{"compound": "amorphous In-Zn-O with In:Zn = 1:2", "system": "Zn atom (with a share of the trapped electrons; neighbours O at 2.01, 2.03 and 2.06 Å; nearest metal Zn at 2.40 Å; 1.91 Å from the defect) at an O vacancy holding one H (charge -1; as H on metal; the missing O was bonded to 1 In and 3 Zn; nearest metals Zn at 1.9 Å, Zn at 2.1 Å, In at 2.3 Å, Zn at 2.4 Å and Zn at 2.8 Å)", "method": "HSE06 ΔSCF on r²SCAN geometries", "remark": "not checked against measurements; a learned potential made the glass; it may ionize in a larger cell; metals trap two of the electrons, and in HSE06 such forms are almost never as stable as charge +1; without the cell's charged background, about 0.2 eV higher per unit of positive charge", "core-level Zn 2p binding-energy shift (relative to its element's mean in the defect-free film) [eV]": -0.53}